Computed values

Formula  Symmetry  Functional  Calculated lowest direct bandgap [eV]
Hg₂MgS₃  Cmc2₁  HSE06  1.713